Formula & Space group & Method & Result \\
\hline
Si2ON2 & Cmc21 & r2SCAN & conduction-band density of states effective mass 0.46 m₀; lightest principal electron mass 0.44 m₀; heaviest principal electron mass 0.50 m₀; interband spacing to the next-higher band at the electron band edge 1.65 eV; valence-band DOS effective mass 2.93 m₀; m$_{h}$* along the lightest direction 2.17 m₀ \\
AgBiSCl2 & Cmcm & r2SCAN & conduction-band density of states effective mass 0.66 m₀; lightest principal electron mass 0.20 m₀; heaviest principal electron mass 3.51 m₀; interband spacing to the next-higher band at the electron band edge 0.82 eV; valence-band DOS effective mass 1.42 m₀; m$_{h}$* along the lightest direction 0.77 m₀ \\
alpha-ZrI2 & P21/m & r2SCAN+rVV10 & conduction-band density of states effective mass 3.121 m₀; lightest principal electron mass 0.437 m₀; interband spacing to the next-higher band at the electron band edge 0.05 eV; valence-band DOS effective mass 1.31 m₀; m$_{h}$* along the lightest direction 0.753 m₀; highest hole effective mass in any crystal direction 1.107 m₀ \\
I-Cu$_{2}$WSe$_{4}$ & - & r2SCAN+D4 & conduction-band density of states effective mass 2.61 m₀; minimum interband spacing to the next-higher band over near-edge electron states 0.00 eV; lightest principal electron mass 1.46 m₀; heaviest principal electron mass 3.70 m₀; interband spacing to the next-higher band at the electron band edge 0.04 eV; valence-band DOS effective mass 2.83 m₀ \\
Sn$_{2}$SeCl$_{2}$ & No. 164 & r2SCAN+rVV10 & conduction-band density of states effective mass 0.77 m₀; lightest principal electron mass 0.25 m₀; heaviest principal electron mass 22.56 m₀; interband spacing to the next-higher band at the electron band edge 1.42 eV; valence-band DOS effective mass 0.68 m₀; m$_{h}$* along the lightest direction 0.61 m₀ \\
YInSe$_{2}$ & No. 166 & r2SCAN+rVV10 & conduction-band density of states effective mass 3.12 m₀; lightest principal electron mass 0.50 m₀; heaviest principal electron mass 6.42 m₀; interband spacing to the next-higher band at the electron band edge 0.11 eV; valence-band DOS effective mass 0.26 m₀; m$_{h}$* along the lightest direction 0.13 m₀ \\
NaSnI$_{3}$ & No. 44 & r2SCAN+rVV10 & conduction-band density of states effective mass 1.55 m₀; lightest principal electron mass 0.07 m₀; interband spacing to the next-higher band at the electron band edge 1.56 eV; valence-band DOS effective mass 2.12 m₀; m$_{h}$* along the lightest direction 0.18 m₀; highest hole effective mass in any crystal direction 5.59 m₀ \\
Li$_{4}$CuCl$_{5}$ & No. 160 & r2SCAN+rVV10 & conduction-band density of states effective mass 0.67 m₀; lightest principal electron mass 0.39 m₀; heaviest principal electron mass 4.03 m₀; interband spacing to the next-higher band at the electron band edge 1.54 eV; valence-band DOS effective mass 4.20 m₀; m$_{h}$* along the lightest direction 1.63 m₀ \\
GaCr3S6 & R3 & r2SCAN & conduction-band density of states effective mass 2.69 m₀; lightest principal electron mass 1.26 m₀; heaviest principal electron mass 1.27 m₀; interband spacing to the next-higher band at the electron band edge 0.43 eV; valence-band DOS effective mass 0.68 m₀; m$_{h}$* along the lightest direction 0.86 m₀ \\
Rb$_{2}$NaInI$_{6}$ & No. 225 & r2SCAN+rVV10 & conduction-band density of states effective mass 0.27 m₀; lightest principal electron mass 0.28 m₀; heaviest principal electron mass 0.28 m₀; interband spacing to the next-higher band at the electron band edge 2.97 eV; valence-band DOS effective mass 5.09 m₀; m$_{h}$* along the lightest direction 1.25 m₀ \\
SbI$_{3}$ & No. 194 & r2SCAN+D4 & conduction-band density of states effective mass 8.24 m₀; minimum interband spacing to the next-higher band over near-edge electron states 0.00 eV; lightest principal electron mass 0.46 m₀; heaviest principal electron mass 16.84 m₀; interband spacing to the next-higher band at the electron band edge 0.00 eV; valence-band DOS effective mass 2.92 m₀ \\
Ba$_{2}$BiPaO$_{6}$ & No. 148 & r2SCAN & conduction-band density of states effective mass 40.24 m₀; interband spacing to the next-higher band at the electron band edge 0.44 eV; valence-band DOS effective mass 2.05 m₀; m$_{h}$* along the lightest direction 0.97 m₀; highest hole effective mass in any crystal direction 1.02 m₀; splitting between the top two valence bands at the VBM 1.33 eV \\
Rb3AgSn4 & Pmmn & r2SCAN+rVV10 & conduction-band density of states effective mass 0.75 m₀; lightest principal electron mass 0.35 m₀; heaviest principal electron mass 0.87 m₀; interband spacing to the next-higher band at the electron band edge 0.00 eV; valence-band DOS effective mass 1.49 m₀; m$_{h}$* along the lightest direction 0.23 m₀ \\
Sr2YPaO6 & Fm-3m & r2SCAN & conduction-band density of states effective mass 33.83 m₀; interband spacing to the next-higher band at the electron band edge 0.01 eV; valence-band DOS effective mass 13.09 m₀; m$_{h}$* along the lightest direction 1.01 m₀; highest hole effective mass in any crystal direction 1.01 m₀; splitting between the top two valence bands at the VBM 0.11 eV \\
AgHg$_{2}$AsCl$_{2}$ & No. 122 & r2SCAN & conduction-band density of states effective mass 0.20 m₀; lightest principal electron mass 0.20 m₀; heaviest principal electron mass 0.24 m₀; interband spacing to the next-higher band at the electron band edge 2.76 eV; valence-band DOS effective mass 1.45 m₀; m$_{h}$* along the lightest direction 1.49 m₀ \\
NaMn$_{2}$SbSe & No. 107 & r2SCAN+rVV10 & conduction-band density of states effective mass 1.81 m₀; lightest principal electron mass 1.02 m₀; heaviest principal electron mass 1.64 m₀; interband spacing to the next-higher band at the electron band edge 0.28 eV; valence-band DOS effective mass 1.62 m₀; m$_{h}$* along the lightest direction 0.27 m₀ \\
Rb$_{2}$Al$_{2}$Sb$_{2}$O$_{7}$ & No. 164 & r2SCAN & conduction-band density of states effective mass 1.21 m₀; lightest principal electron mass 0.62 m₀; heaviest principal electron mass 1.31 m₀; interband spacing to the next-higher band at the electron band edge 1.60 eV; valence-band DOS effective mass 11.41 m₀; m$_{h}$* along the lightest direction 3.01 m₀ \\
BeBr$_{2}$ & No. 72 & r2SCAN+rVV10 & conduction-band density of states effective mass 0.55 m₀; lightest principal electron mass 0.49 m₀; heaviest principal electron mass 0.63 m₀; interband spacing to the next-higher band at the electron band edge 0.12 eV; valence-band DOS effective mass 5.40 m₀; m$_{h}$* along the lightest direction 2.20 m₀ \\
YOBr & No. 129 & r2SCAN+rVV10 & conduction-band density of states effective mass 0.71 m₀; lightest principal electron mass 0.54 m₀; heaviest principal electron mass 1.27 m₀; interband spacing to the next-higher band at the electron band edge 0.37 eV; valence-band DOS effective mass 1.77 m₀; m$_{h}$* along the lightest direction 1.09 m₀ \\
NaGe$_{2}$HO & No. 164 & r2SCAN+rVV10 & conduction-band density of states effective mass 0.21 m₀; lightest principal electron mass 0.07 m₀; heaviest principal electron mass 2.74 m₀; interband spacing to the next-higher band at the electron band edge 0.11 eV; valence-band DOS effective mass 1.48 m₀; m$_{h}$* along the lightest direction 0.34 m₀ \\
SrIn$_{2}$P$_{2}$ & No. 194 & r2SCAN+rVV10 & conduction-band density of states effective mass 0.11 m₀; lightest principal electron mass 0.09 m₀; heaviest principal electron mass 0.14 m₀; interband spacing to the next-higher band at the electron band edge 0.79 eV; valence-band DOS effective mass 0.30 m₀; m$_{h}$* along the lightest direction 0.08 m₀ \\
BaMg$_{2}$Bi$_{2}$ & No. 164 & r2SCAN+rVV10 & conduction-band density of states effective mass 1.27 m₀; lightest principal electron mass 0.24 m₀; heaviest principal electron mass 1.67 m₀; interband spacing to the next-higher band at the electron band edge 1.90 eV; valence-band DOS effective mass 0.80 m₀; m$_{h}$* along the lightest direction 0.35 m₀ \\
LaI$_{3}$ & No. 63 & r2SCAN+rVV10 & conduction-band density of states effective mass 1.44 m₀; lightest principal electron mass 1.30 m₀; heaviest principal electron mass 1.52 m₀; interband spacing to the next-higher band at the electron band edge 0.33 eV; valence-band DOS effective mass 0.95 m₀; m$_{h}$* along the lightest direction 0.31 m₀ \\
vacancy-ordered double perovskite Cs$_{2}$HfCl$_{6}$ & - & r2SCAN+rVV10 & conduction-band density of states effective mass 8.81 m₀; lightest principal electron mass 2.26 m₀; heaviest principal electron mass 2.26 m₀; interband spacing to the next-higher band at the electron band edge 0.50 eV; valence-band DOS effective mass 8.84 m₀; m$_{h}$* along the lightest direction 2.45 m₀ \\
half-Heusler ScAuSn & - & r2SCAN+rVV10 & conduction-band density of states effective mass 1.50 m₀; lightest principal electron mass 0.53 m₀; heaviest principal electron mass 0.53 m₀; interband spacing to the next-higher band at the electron band edge 1.24 eV; valence-band DOS effective mass 1.92 m₀; m$_{h}$* along the lightest direction 0.50 m₀ \\
BiBr$_{3}$ & No. 12 & r2SCAN+rVV10 & conduction-band density of states effective mass 0.91 m₀; lightest principal electron mass 0.51 m₀; heaviest principal electron mass 3.52 m₀; interband spacing to the next-higher band at the electron band edge 0.70 eV; valence-band DOS effective mass 3.09 m₀; m$_{h}$* along the lightest direction 1.30 m₀ \\
Zn2P2Se6 & P-31c & r2SCAN+rVV10 & conduction-band density of states effective mass 0.24 m₀; lightest principal electron mass 0.15 m₀; heaviest principal electron mass 0.67 m₀; interband spacing to the next-higher band at the electron band edge 0.52 eV; valence-band DOS effective mass 3.01 m₀; m$_{h}$* along the lightest direction 0.47 m₀ \\
Tl$_{3}$SbO$_{4}$ & No. 173 & r2SCAN & conduction-band density of states effective mass 0.49 m₀; lightest principal electron mass 0.47 m₀; heaviest principal electron mass 0.56 m₀; interband spacing to the next-higher band at the electron band edge 0.72 eV; valence-band DOS effective mass 5.53 m₀; m$_{h}$* along the lightest direction 2.02 m₀ \\
La$_{2}$SnS$_{5}$ & No. 55 & r2SCAN & conduction-band density of states effective mass 0.19 m₀; lightest principal electron mass 0.21 m₀; heaviest principal electron mass 0.22 m₀; interband spacing to the next-higher band at the electron band edge 0.93 eV; valence-band DOS effective mass 1.24 m₀; m$_{h}$* along the lightest direction 0.48 m₀ \\
FeRhO$_{3}$ & No. 148 & r2SCAN+U & conduction-band density of states effective mass 11.80 m₀; minimum interband spacing to the next-higher band over near-edge electron states 0.01 eV; lightest principal electron mass 4.44 m₀; heaviest principal electron mass 5.95 m₀; interband spacing to the next-higher band at the electron band edge 0.13 eV; valence-band DOS effective mass 14.79 m₀ \\
Ba$_{2}$AuO$_{3}$ & No. 12 & r2SCAN & conduction-band density of states effective mass 0.97 m₀; lightest principal electron mass 0.36 m₀; heaviest principal electron mass 1.47 m₀; interband spacing to the next-higher band at the electron band edge 0.61 eV; valence-band DOS effective mass 3.51 m₀; m$_{h}$* along the lightest direction 0.17 m₀ \\
KYTe2 & R-3m & r2SCAN+rVV10 & conduction-band density of states effective mass 1.40 m₀; lightest principal electron mass 0.43 m₀; heaviest principal electron mass 0.75 m₀; interband spacing to the next-higher band at the electron band edge 2.11 eV; valence-band DOS effective mass 1.04 m₀; m$_{h}$* along the lightest direction 0.38 m₀ \\